Within r2SCAN, Y$_{2}$Pt$_{3}$InSi$_{4}$ (P$\bar{4}$m2) is found to have an average Bader volume per Y atom of 15.3 Å^3, an average Bader volume per Pt atom of 25.3 Å^3, an average Bader volume per In atom of 17.7 Å^3 and an average Bader volume per Si atom of 13.8 Å^3.
Within r2SCAN, FeCu$_{6}$Zn$_{5}$ (Cmmm) is found to have an average Bader volume per Fe atom of 11.8 Å^3, an average Bader volume per Cu atom of 12.7 Å^3 and an average Bader volume per Zn atom of 12.2 Å^3.
FePd6Zn5 (C2/m) was studied in r2SCAN, where its average Bader volume per Fe atom equals 10.9 Å^3, its average Bader volume per Pd atom equals 16.7 Å^3 and its average Bader volume per Zn atom equals 11.2 Å^3.
KInAs$_{2}$O$_{7}$ (P$\bar{1}$) was studied in r2SCAN, where its average Bader volume per K atom equals 20.6 Å^3, its average Bader volume per In atom equals 11.6 Å^3, its average Bader volume per As atom equals 7.9 Å^3 and its average Bader volume per O atom equals 16.5 Å^3.